Calculated properties

With ωB97M-V/SMD//B3LYP-D4, we obtain for the aqueous cleavage of the B-O bond of [B(OH)F2-OSiH3]⁻ (a cluster model of borosilicate glass) by H3PO4 (3 further explicit waters, etchant at 1 mol/L, an alternative to the lowest path found, direct path with no adduct) (remark: this method missed its lab check) a Gibbs energy of activation at 25 °C taken as the largest increase from the reactants or any preceding minimum of 81.4 kJ/mol.

With harmonic transition-state theory on optB88-vdW//rev-vdW-DF2, we obtain for NH₃(a) → NH₂(a) + H(a) on the Si-terminated (111) face of CoSi₂ (remark: the same calculation in rev-vdW-DF2 missed its lab check on barriers; a stray imaginary mode, so a lower structure may lie near) a log10 of the forward rate constant in s⁻¹ at 200 °C of 5.1, a log10 of the forward rate constant in s⁻¹ at 300 °C of 6.5, a log10 of the forward rate constant in s⁻¹ at 400 °C of 7.5, a log10 of the backward rate constant in site⁻¹ s⁻¹ at 300 °C and unit coverages of 3.7 and a reactive sticking coefficient at 300 °C (log10) of -2.4.

With rev-vdW-DF2, we obtain for SiH2(CH3)2 adsorbed on Cu(111) (remark: this method missed its lab check) an adsorption energy (negative values indicate binding) of -0.48 eV and a formation energy referenced to gas-phase CH₄, SiH₄ and H₂ of -0.01 eV.

Calculations on a random O atom in amorphous In-Ga-Zn oxide (In:Ga:Zn = 5:1:3) (defect-free) with r2SCAN with half a core hole (remark: such values missed their lab check; a learned potential made the glass) yield a center of gravity of the O K-edge absorption from 528 to 548 eV (mean of the 4 sites coordinated to 3 In, 1 eV broadening, energy scale calibrated to the measured ZnO peak) of 538.37 eV and an E_centroid (O K-edge XAS, 528–548 eV, 1 eV broadening, calibrated to expt. ZnO peak, avg. of the 5 sites bonded to 3 In + 1 Zn) of 538.43 eV.

Calculations on a two-atom system of uncharged S and Te in free space (lowest electronic state found, head-on collision, by centre-of-mass energy) with scalar-relativistic MP2 (remark: not checked against measurements) yield a distance of closest approach at 1000 eV of 0.581 Å.

With r²SCAN, we obtain for Mg on Al's site next to N on O's site in rhombohedral LaAlO3 in R-3c (charge +3, C1 symmetry, local vibrational mode: the 2nd highest of 2 found about its light atoms, mainly a stretch of O-N) (remark: its lab check passed, but had no case like this; the defect has a further local mode, which wasn't calculated) a harmonic ¹⁴N → ¹⁵N isotope shift for the defect N atom of -18.4 1/cm and a harmonic isotopic shift on replacing ¹⁶O with ¹⁸O at a site 1.37 Å from the defect's N of -16.7 1/cm.

With ωB97M-V/SMD//B3LYP-D4, we obtain for the formation of NH₃ and InCl(OH)₂(H₂O) from HCl and In(OH)₂(NH₂)(H₂O) in aqueous solution (undissociated molecules at 1 mol/L in pure water, no explicit solvent) (remark: checked against only a few measurements) a reaction free energy at 25 °C of -55.4 kJ/mol and an electronic reaction energy of -58.9 kJ/mol.

Calculations on a two-atom system of uncharged Ca and Kr in free space (lowest electronic state found, relative to the separate atoms) with scalar-relativistic r2SCAN (remark: not checked against measurements) yield an E_int at R = 0.25 Å of 7860.7 eV, an E_int at R = 0.3 Å of 5137.7 eV, an E_int at R = 0.35 Å of 3563.2 eV, an E_int at R = 0.4 Å of 2550.6 eV, an E_int at R = 0.45 Å of 1801.2 eV and an E_int at R = 0.5 Å of 1305.3 eV.